First-principles data

Within r2SCAN meta-GGA, Hf2 Mn1 N12 Nb2 Ti7 (space group Cm) (close pair) is found to have a density of electronic states g(E) within roughly 0.4 eV on either side of the Fermi level of 0.390 states/eV per atom, a near-E_F spin polarization of -1.38 %, a total magnetic moment per cell of 8.544 μ_B and a highest spin moment of any atom of 3.965 μ_B.
P_N (site 1 of 2) in As1 In3 N2 (space group P3m1) (1 in 8) was studied in HSEsol, where its density of electronic states g(E) within roughly 0.4 eV on either side of the Fermi level equals 0.096 states/eV per atom.
Sn_Ge (next to 3 Ir) in Ge2 Ir1 Mg4 Pd1 (space group P-6m2) (25% Sn) was studied in DFT (PBEsol), where its density of electronic states g(E) within roughly 0.4 eV on either side of the Fermi level equals 0.212 states/eV per atom.
A neutral In vacancy (4-fold site) in Ba2ZnIn3Ga4 (space group P-4m2) (30-atom cell) was studied in HSE06 hybrid DFT, where its density of electronic states g(E) within roughly 0.4 eV on either side of the Fermi level equals 0.315 states/eV per atom.
rhombohedral Ni3C was studied in HSE06 hybrid DFT, where its density of electronic states g(E) within roughly 0.4 eV on either side of the Fermi level equals 0.357 states/eV per atom.
Within HISS, neutral V_O (site 3 of 3) in Ba5 Li1 Nb4 O15 (space group R-3m) (25-atom cell) is found to have a density of electronic states g(E) within roughly 0.4 eV on either side of the Fermi level of 0.128 states/eV per atom.
A neutral Sb-on-Sr antisite in Sr2PdPt3Sb4 (space group P-4m2) (30-atom cell) was studied in DFT (PBEsol), where its density of electronic states g(E) within roughly 0.4 eV on either side of the Fermi level equals 0.428 states/eV per atom.
Within BLYP, Co2 Ir1 Nb1 (space group P4/mmm) is found to have a density of electronic states g(E) within roughly 0.4 eV on either side of the Fermi level of 0.910 states/eV per atom.
Pt4 Si4 Zr3 (space group C2/m) was studied in AM05, where its density of electronic states g(E) within roughly 0.4 eV on either side of the Fermi level equals 0.348 states/eV per atom.
Within r2SCAN meta-GGA, a neutral Ni vacancy (next to 6 Ir and 6 Ni) in Ir4Ni5 (space group I4/mmm) (27-atom cell) is found to have a density of electronic states g(E) within roughly 0.4 eV on either side of the Fermi level of 1.358 states/eV per atom.
Within r2SCAN meta-GGA, Bi_Pt in L12-ordered Fe3Pt (1 in 8) is found to have a density of electronic states g(E) within roughly 0.4 eV on either side of the Fermi level of 0.858 states/eV per atom, a near-E_F spin polarization of -72.03 % and a highest spin moment of any atom of 3.070 μ_B.
Within DFT (PBEsol), Se_P in La1 O1 P1 Ti1 (space group P4/nmm) (1 in 8) is found to have a density of electronic states g(E) within roughly 0.4 eV on either side of the Fermi level of 0.518 states/eV per atom.
A neutral H interstitial in Pd2S3 (space group Pmmn) (30-atom cell) was studied in rVV10, where its density of electronic states g(E) within roughly 0.4 eV on either side of the Fermi level equals 0.322 states/eV per atom.
Nb_W in O5 Ti1 W1 (space group Pmm2) (12.5% Nb) was studied in DFT (PBEsol), where its density of electronic states g(E) within roughly 0.4 eV on either side of the Fermi level equals 0.207 states/eV per atom.
A neutral O vacancy (site 1 of 3) in Sr2CaNbO6 (space group P21/c) (40-atom cell) was studied in HSE03, where its density of electronic states g(E) within roughly 0.4 eV on either side of the Fermi level equals 0.623 states/eV per atom.
Within vdW-DF3-opt2, N substituting for O in anti-CdI2-type Ti2O (space group P-3m1) (1 in 9) is found to have a density of electronic states g(E) within roughly 0.4 eV on either side of the Fermi level of 0.452 states/eV per atom.
rocksalt GaAs (space group Fm-3m) was studied in DFT-LDA, where its density of electronic states g(E) within roughly 0.4 eV on either side of the Fermi level equals 0.478 states/eV per atom.
Zn substituting for Al (next to 12 Ag) in Ag7Al3 (space group P-1) (1 in 9) was studied in vdW-DF2, where its density of electronic states g(E) within roughly 0.4 eV on either side of the Fermi level equals 0.280 states/eV per atom.
Within r²SCAN+SOC, neutral V_Be (10-fold site) in Be17 Zr2 (space group R-3m) (38-atom cell) is found to have a density of electronic states g(E) within roughly 0.4 eV on either side of the Fermi level of 0.175 states/eV per atom.
Within TPSS, Hf_Zr (site 1 of 2) in Ga1 Ir2 Ni1 Zn2 Zr3 (space group Cm) (1 in 9) is found to have a density of electronic states g(E) within roughly 0.4 eV on either side of the Fermi level of 0.640 states/eV per atom.
Zr_Pt in L12 TiPt3 (space group Pm-3m) (8.33% Zr) was studied in HSE12s, where its density of electronic states g(E) within roughly 0.4 eV on either side of the Fermi level equals 0.546 states/eV per atom.
Au_Ga in Al1 Cu1 Ga1 Hf1 (space group Pmmm) (1 in 8) was studied in r2SCAN meta-GGA, where its density of electronic states g(E) within roughly 0.4 eV on either side of the Fermi level equals 0.375 states/eV per atom.
Ca2 Pd1 Zn7 (space group C222) was studied in r2SCAN meta-GGA (remark: doubtful), where its density of electronic states g(E) within roughly 0.4 eV on either side of the Fermi level equals 0.368 states/eV per atom.
Neutral C_i in Cu1 Ta1 Ti1 (space group P4/nmm) (24-atom cell) was studied in r²SCAN+SOC, where its density of electronic states g(E) within roughly 0.4 eV on either side of the Fermi level equals 0.805 states/eV per atom.
Within r2SCAN meta-GGA, neutral V_Pt (site 2 of 4) in Bi1 Hf2 Pt9 (space group P4/mmm) (24-atom cell) is found to have a density of electronic states g(E) within roughly 0.4 eV on either side of the Fermi level of 0.415 states/eV per atom.
Within vdW-DF3-opt2, Bi1 P5 Y6 (space group C2/m) is found to have a density of electronic states g(E) within roughly 0.4 eV on either side of the Fermi level of 0.153 states/eV per atom.
Within DFT-LDA, As3 Ga5 Te3 (space group Pmm2) is found to have a density of electronic states g(E) within roughly 0.4 eV on either side of the Fermi level of 0.085 states/eV per atom.
fluorite-type PtSn2 was studied in r2SCAN meta-GGA (remark: doubtful), where its density of electronic states g(E) within roughly 0.4 eV on either side of the Fermi level equals 0.393 states/eV per atom.
Within HSE06 hybrid DFT, Al3 Cu1 Ir4 (space group Fmmm) (remark: doubtful) is found to have a density of electronic states g(E) within roughly 0.4 eV on either side of the Fermi level of 0.225 states/eV per atom.
N substituting for O (next to 1 Co) in Sr4TiCoO8 (space group Cmmm) (1 in 16) was studied in DFT (PBEsol), where its density of electronic states g(E) within roughly 0.4 eV on either side of the Fermi level equals 0.228 states/eV per atom, its near-E_F spin polarization equals -60.70 %, its total magnetic moment per cell equals 3 μ_B and its highest spin moment of any atom equals 0.874 μ_B.
A neutral Ag vacancy (site 3 of 4) in Ag7Al (space group P-1) (24-atom cell) was studied in DFT-LDA, where its density of electronic states g(E) within roughly 0.4 eV on either side of the Fermi level equals 0.286 states/eV per atom.
Pb_Ir in A15 V3Ir (25% Pb) was studied in r²SCAN+rVV10, where its density of electronic states g(E) within roughly 0.4 eV on either side of the Fermi level equals 0.937 states/eV per atom.